First-principles data

Within r2SCAN, a Ga atom (neighbours O at 1.86, 1.90 and 1.90 Å; H at 1.54 Å; nearest metal Ga at 3.16 Å; 1.54 Å from the defect) at an O vacancy with one H 2.3 Å away (charge -1; as H on metal; the missing O was bonded to 1 In and 2 Ga; the metals nearest to the vacant site are Ga at 1.5 Å, Zn at 1.6 Å, Zn at 2.3 Å, Ga at 2.5 Å and Ga at 3.0 Å) in amorphous InGaZnO4 (remark: such values missed their lab check; a learned potential made the glass; metals trap two of the electrons, and in HSE06 such forms are almost never as stable as charge +1) is found to have a C_Q(⁷¹Ga) of -27.2 MHz and an electric-field-gradient (EFG) asymmetry η of 0.35. Within r2SCAN, the V_Te-V_Zn associate in zinc-blende ZnTe (most stable geometry for each charge state) (remark: not checked against measurements) is found to have a P_min (q = -2, E_F at VBM), lowest principal value of the elastic dipole tensor P_ij (P > 0 for expansion) of -14.5 eV, a P_2 (principal elastic dipole components ordered P_1 ≤ P_2 ≤ P_3, positive = expansive), q = -2, E_F = E_VBM of -8.7 eV and a largest principal elastic dipole component, q = -2, Fermi level referenced to and set at the VBM (positive sign for lattice dilation) of -7.2 eV. The F_O-Hf_Zr associate in baddeleyite (zirconia) (charge 0, spin 1/2, on the O site with 3 Zr at a mean 2.09 Å, about C1 symmetry, nucleus: Hf with 6 O at 2.04 to 2.24 Å and 1 F at 2.12 Å, part of the defect, 4.18 Å from the atom with the most spin) was studied in HSE06 (remark: hardly checked against measurements for such a metal; the isotropic part lacks core polarization), where its ¹⁷⁷Hf HFC principal value A_ii (lowest in magnitude) equals -0.51 MHz, its principal component of A(¹⁷⁷Hf) with the second-largest magnitude equals -0.57 MHz and its ¹⁷⁷Hf A-tensor eigenvalue of largest magnitude equals -0.72 MHz. one H atom on free-standing monolayer h-BN, 21.8° tilt grain boundary (pentagons and heptagons, B–B bonds) (the defect, once relaxed, is different on its two sides, one of which is termed upper) was studied in RPBE-D3(0) on r2SCAN+rVV10 geometries (remark: r2SCAN+rVV10 missed the one such barrier measured; the atom probably desorbs more easily than it passes; partly strain, at r2SCAN+rVV10's lattice constant), where its barrier to pass through the sheet from where it lands, from above equals 1.64 eV and its penetration barrier from the lower side, relative to the initially adsorbed state equals 1.19 eV. Within rev-vdW-DF2//r2SCAN+rVV10, the removal of one surface atom as SiF2(g) on initially bare Si(111), with adatoms and rest atoms (2×2), after adsorbing 7.8 F per nm² (1.53 nm² cell) (remark: not checked against measurements; a rebuilt layer, which a real surface needn't reach; an upper bound) is found to have an energy of removal at the most favourable site found, using surface ligands where any are needed of 1.98 eV. a single Co adatom on Cu(100) with Au in a quarter of its top layer was studied in PBEsol (remark: not checked against measurements; the added element's arrangement is assumed), where its lowest-barrier direction's hop activation energy equals 0.803 eV. Within HSE06 on r2SCAN geometries, a hydroxyl's O at interstitial H (charge +1) in amorphous multicomponent oxide with In, Ga and Zn cations in a mole ratio of 1:2:1 (remark: such values missed their lab check; a learned potential made the glass; some sites include a lasting rearrangement of the glass) is found to have a mean abs(C_Q) of ¹⁷O bonded to 2 In and 1 Zn (3 sites) of 5.93 MHz, a mean abs(C_Q) of ¹⁷O bonded to 1 In and 1 Ga (5 sites) of 5.95 MHz and a ¹⁷O quadrupole coupling constant magnitude C_Q averaged over the 3 sites where the ¹⁷O bonds to 1 In, 1 Ga and 1 Zn of 5.27 MHz. Within ωB97M-V//r2SCAN+rVV10, the reaction Zr(OCH3)* + F* + Si(CH3)3(OCH3)(g) → Zr(OCH3)2* + SiF(CH3)3(g) at a top Zr atom (originally bonded to 6 F) on amorphous ZrF4 (1.39 nm² cell) (remark: not checked against measurements; one site of one small amorphous model) is found to have a ΔE of ligand uptake of -0.29 eV. the reaction H2O* → OH* + H* on Ir(111) precovered with 2.9 CH2CHCH2 per nm² (1.03 nm² cell) was studied in rev-vdW-DF2 (remark: this method missed its lab check on clean surfaces' barriers; it binds differently on the clean surface), where its coverage-induced shift of the transition-state energy from its clean-surface value, both relative to the gas phase equals -0.02 eV. Within r2SCAN, crystalline ZnSe (F-43m) containing 6.25 Na_Zn impurities per hundred Zn sites (1.4×10²¹ cm⁻³) (neutral dopants in a periodic supercell, undoped r2SCAN lattice parameters, without SOC) (remark: not checked against measurements) is found to have a valence-band shift ΔE_v relative to the undoped crystal, aligned at the host cores of 0.111 eV, a spectral weight retained by the valence band edge of 92 %, a Na share of the VB edge of 0.2 %, a host-core-aligned shift of the conduction band minimum (CBM) with doping of 0.222 eV, a Bloch spectral weight of the CB edge of 93 % and a Na character of the CBM of 0.4 %. The Ga_Al-Zr_Al associate in sapphire (alumina) (charge 0, spin 1/2, about C1 symmetry, nucleus: Zr with 6 O at 2.00 to 2.19 Å, part of the defect and with the most spin) was studied in r2SCAN on HSE06 geometries (remark: hardly checked against measurements for such a metal; this charge is never the stable one; the orbital term is left out, and may be large; the isotropic part lacks core polarization; in a test radical the isotropic part was over 25% off the all-electron value), where its anisotropic component (A∥ − A_iso)/2 of the ⁹¹Zr hyperfine tensor equals 25.5 MHz. GaAlAs2:Cd (P-4m2, [Cd] = 6.8×10²⁰ cm⁻³, 6.25% of Al sites) (ordered alloy supercell, periodic charge-neutral doping, pristine r2SCAN lattice constants, SOC not included) was studied in TASK on r2SCAN geometries (remark: the same calculation in HSE06 missed its lab check), where its optical mass m_opt of the pristine host in the rigid-band approximation (RBA) at equivalent hole doping equals 0.479 m₀ and its unscreened intraband plasma energy ħω_p of the dopant-free host with the Fermi level rigidly shifted to the same hole density equals 1.40 eV. the gas-phase protolysis Hf(CH3O)3F + CH3OH → Hf(CH3O)4 + HF was studied in CCSD(T)//ωB97X-D3(BJ) (remark: the same calculation in ωB97M-V missed its lab check on transition metals' reaction enthalpies), where its ΔH_r(T = 298 K) equals 42.4 kJ mol⁻¹. the reaction Al(N(CH3)2)2(dmap)* → Al(N(CH3)2)2* + dmap* on Al-terminated Ni2Al3(10-11) (dmap: 1-dimethylamino-2-propoxide) was studied in harmonic transition-state theory on rev-vdW-DF2 (remark: this method missed its lab check on barriers; the barrier may be too low, as DFT didn't follow the whole path), where its log10 of the forward rate coefficient in s⁻¹ at 200 °C equals 7.1, its log10 of the forward rate coefficient in s⁻¹ at 300 °C equals 8.2, its log10 of the forward rate coefficient in s⁻¹ at 400 °C equals 8.9, its log10 of the site-normalized backward rate constant in s⁻¹ at unit coverages, 300 °C equals 7.1 and its log10 of the reaction probability per incident gas molecule at 300 °C equals 0.0. Within ωB97M-V/SMD//B3LYP-D4, the second transition state in the aqueous cleavage of the Si-H bond of Si-H on the dimer of a nine-atom cage cut from Si(100) and capped with H (a cluster model of silicon) by F⁻ (3 further explicit waters, etchant at 1 mol/L, associative path; at this point: Si-H breaks and H transfer) is found to have a Si-H Wiberg bond order (bond to the leaving group) of 0.17, an IAO-derived charge of the silicon center of 0.58 e and a leaving-hydrogen IAO charge of -0.31 e. The band of the antisymmetric C-H stretch of CH3 bonded to C (2 modes per cell) at the reacting site after the step O-H* + (O)2Hf(NEtMe)2* → (O)3Hf(NEtMe)* + HNEtMe (earlier: Hf(NEtMe)4 binds at O-H and loses NEtMe as HNEtMe, then the grafted group loses NEtMe as HNEtMe to another O-H) on amorphous SiO2 surface with 4.1 OH groups per nm² (cell covering 1.5 square nanometres) was studied in rev-vdW-DF2 (remark: such values missed their lab check in r2SCAN+rVV10; one small patch, and a learned potential made the glass; the product may have lower forms), where its intensity-weighted band centre (harmonic) equals 3017 cm-1. Within r2SCAN, an O atom (bonded to 2 In and 1 Ga; 2.83 Å from the defect) at an O vacancy holding one H (charge +1; as H on metal; the missing O was bonded to 1 In, 2 Ga and 1 Zn; nearest metals Ga at 2.0 Å, Zn at 2.1 Å, In at 2.3 Å, Ga at 2.4 Å and Ga at 3.4 Å) in amorphous In-Ga-Zn oxide (In:Ga:Zn = 2:3:1) (remark: such values missed their lab check; a learned potential made the glass; includes a lasting rearrangement of the glass) is found to have a ¹⁷O NMR quadrupolar coupling parameter C_Q of 4.48 MHz and an electric-field-gradient (EFG) asymmetry η of 0.56. Within r2SCAN, the Ga_Si-P_Si associate in 4H-silicon carbide [P6_3mc, hexagonal] (most stable geometry for each charge state) (remark: not checked against measurements) is found to have a P_min (q = 0), lowest principal value of the elastic dipole tensor P_ij (P > 0 for expansion) of 1.8 eV, a P_2 (q = 0), elastic dipole tensor eigenvalue with P_1 ≤ P_2 ≤ P_3 (positive for expansion) of 2.4 eV and a highest principal component of the elastic dipole tensor, P_max (charge state 0, positive for expansion of the host) of 2.6 eV. Within LC-ωPBE-D3(BJ)/SMD//B3LYP-D4, aqueous-phase Si–N bond cleavage by H2O in the silicon nitride model cluster Si(OH)3-NHSiH3 (competing associative path, not the lowest found, 4 extra explicit waters, pure water) (remark: this method missed its lab check; ωB97M-V's Si-N barriers are far below those from measured etch rates) is found to have an activation free energy at 25 °C (largest rise from the reactants or any earlier minimum) of 90.5 kJ mol⁻¹. the gas-phase dissociation Sc(tBu)Cl2⁺ (rearranged) → ScCl2⁺ + tBu was studied in ωB97M-V//ωB97X-D3(BJ) (remark: not checked against measurements), where its energy of dissociation at 0 K equals 2.09 eV. One impact of a neutral 25 eV Ar atom on Mo(110)-(2×1)-O, 0.5 ML O in threefold hollow sites (incidence 0° from the normal, target 0.1 Å from the outermost atom, O, straight path 0.10 Å from O elevated 1.1 Å above the top and 1.65 Å from Mo at the top, T_slab = 0 K, depth counted down from the host's highest atom, negative above) was studied in r2SCAN molecular dynamics (remark: one trajectory, not a mean), where its projectile KE after 1.2 fs equals 25.02 eV, its projectile KE after 7.1 fs equals 24.85 eV, its projectile KE after 13.1 fs equals 23.21 eV, its projectile KE after 19.6 fs equals 14.91 eV, its projectile KE after 24.6 fs equals 6.77 eV and its projectile KE after 32.8 fs equals 1.35 eV. Within r2SCAN on HSE06 geometries, the Hf_La-Zr_La associate in hexagonal lanthanum oxide [P-3m1, trigonal] (charge +1, spin 1/2, about Cs symmetry, nucleus: O with 1 Zr at 2.07 Å and 3 La at 2.40 to 2.44 Å, 2.07 Å from the atom with the most spin, mean of 2 alike) (remark: this charge is never the stable one) is found to have a ∫(ρ↑ − ρ↓) dV over the atom's Voronoi cell of 0.065 electrons. aluminum-doped cubic-phase ZnS (F-43m) (Al on 1.56% of Zn sites, 4.0×10²⁰ Al atoms per cm³) (neutral dopants in a periodic supercell, undoped r2SCAN lattice parameters, without SOC) was studied in TASK on r2SCAN geometries (remark: not checked against measurements), where its rigid-band Fermi level above the CBM of the pristine host at the same electron density equals 0.638 eV and its rigid-band DOS at E_F of the host at the same n-type carrier concentration equals 1.2e+21 per eV per cm³. WSSe bilayer on the AbA BcB-to-AbA CaC sliding path, upper layer S-W-Se and lower layer Se-W-S (bottom to top) (biaxial strain of -2%, stacking sequence read from the bottom up, capital letters denote anions) was studied in optB86b-vdW (remark: the same calculation in r2SCAN+rVV10 missed its lab check; sensitive to the choice of valence shells), where its shear domain wall width (Frenkel-Kontorova model) equals 4.48 nm.